Calculated properties

orthorhombic Ti2NiB2 [Cmmm] by PBEsol, Reuss's bound at 300 K => Reuss-averaged bulk modulus at 300 K (PBEsol) 209.7 GPa